Si(100)-(2×1), with one H on each dimer atom, after adding 2.5 HCl per nm², one impact of a neutral 25 eV Ar atom, normally incident, aimed 0.89 Å from H at depth 0.8 Å and 0.40 Å from Si at depth 2.1 Å, substrate temperature 0 K, depths relative to the highest substrate atom, negative above it by r²SCAN molecular dynamics (remark: one trajectory, not a mean) → depth of the projectile at t = 35.1 fs 1.12 Å, depth of the projectile at t = 56.8 fs 1.56 Å, depth of the projectile at t = 131.9 fs 1.53 Å, depth of the projectile at t = 209.3 fs 0.51 Å, depth of the projectile at t = 296.5 fs -1.26 Å, depth of the projectile at t = 353.7 fs -2.46 Å
uncovered (-111) face of HfO2 in the monoclinic phase, one impact of a neutral 25 eV Br atom, normal impact, aimed 0.1 Å from the top Hf atom, perpendicular distances of the path 1.69 Å to O level with the top and 0.10 Å to Hf 0.9 Å below the top, slab temperature 0 K, depth zero at the host's highest atom, positive into the slab, negative above by r²SCAN molecular dynamics (remark: one trajectory, not a mean) → depth of the projectile at t = 1.2 fs -3.66 Å, depth of the projectile at t = 9.2 fs -3.03 Å, depth of the projectile at t = 17.3 fs -2.40 Å, depth of the projectile at t = 25.3 fs -1.77 Å, depth of the projectile at t = 33.5 fs -1.14 Å, depth of the projectile at t = 42.8 fs -0.66 Å
low-quartz SiO2(0001) with 9.7 geminal silanols per square nanometre, in which 6.3 OH per square nanometre have been exchanged for Cl, one impact of a neutral 50 eV Ar atom, projectile launched perpendicular to the surface, aimed to miss chlorine at height 0.7 Å by 1.52 Å and oxygen at depth 2.2 Å by 1.33 Å, 0 K substrate, negative depths lie above the highest host atom by r²SCAN molecular dynamics (remark: one trajectory, not a mean) → depth of the projectile at t = 0.8 fs -4.05 Å, depth of the projectile at t = 5 fs -3.40 Å, depth of the projectile at t = 9.2 fs -2.75 Å, depth of the projectile at t = 13.4 fs -2.11 Å, depth of the projectile at t = 17.7 fs -1.48 Å, depth of the projectile at t = 22.2 fs -0.87 Å
β-Si3N4(0001) surface with 6.0 NH2/nm² and 6.0 NH/nm², one impact of a neutral 25 eV Ar atom, along the surface normal, aiming point 0.1 Å from the uppermost Si atom, trajectory missing H 0.9 Å above the top by 0.52 Å and N at the top by 0.98 Å, 0 K slab, depth d > 0 below the host's highest atom, d < 0 above it by r²SCAN molecular dynamics (remark: one trajectory, not a mean) → depth of the projectile at t = 44.5 fs -0.09 Å, depth of the projectile at t = 46.9 fs 0.00 Å, depth of the projectile at t = 87.7 fs -0.65 Å, depth of the projectile at t = 118.4 fs -1.85 Å, depth of the projectile at t = 133.1 fs -2.44 Å, depth of the projectile at t = 163.2 fs -3.65 Å